We ran detailed balance with unit sticking on rev-vdW-DF2 on CH2CHCHCO* on Ru(0001) (remark: this method missed its lab check on binding energies) and found that its log10 k_des(200 °C) in s⁻¹ is -15.8, its log10 k_des(300 °C) in s⁻¹ is -9.7 and its log10 k_des(400 °C) in s⁻¹ is -5.5. When MoO2Cl2* on Mo(111) is calculated with detailed balance with unit sticking on r²SCAN+rVV10//rev-vdW-DF2 (remark: the same calculation in rev-vdW-DF2 missed its lab check on binding energies; some starts fell apart, so it may be short-lived), the log10 k_des(200 °C) in s⁻¹ is -53.4, the log10 k_des(300 °C) in s⁻¹ is -40.9 and the log10 k_des(400 °C) in s⁻¹ is -32.1.